| Formula | Symmetry | System | Theory | Closest titanium–germanium distance, charge state 0 [angstrom] |
|---|---|---|---|---|
| tetragonal GeSi3 | P-4m2 | Ti dopant on a Si site (Ti_{Si}), chemically ordered alloy, 2g lattice site, coordination shell of 2 Si and 2 Ge with mean radius 2.38 Å | HSE06 | 2.51 |